Calculated properties

Within HSE06, V4Fe2NiPtSn4 (I-4) is found to have a volumetric mass density of 8.734 g/cm^3, a mean nearest-neighbor separation of 2.461 Å, a lattice constant a of 5.845 Å, a c-axis lattice parameter of 11.62 Å and an average distance from the V site to its 10 nearest neighbors of 2.764 Å.
Within SOGGA, YHfPt2 (P4/mmm) (remark: doubtful) is found to have a density of states within about 0.2 eV of the Fermi energy of 0.749 states/eV per atom.
AgGa2S3Br (Cm) was studied in LDA (remark: doubtful: it includes the strain energy of another functional's geometry), where its E_form equals -0.70 eV atom⁻¹.
Within PET-OMat-S (machine-learned potential), Cr3Al4 (I4/mmm) (remark: without LO-TO splitting) is found to have a maximum zone-center phonon frequency (no LO-TO splitting) of 396 cm-1.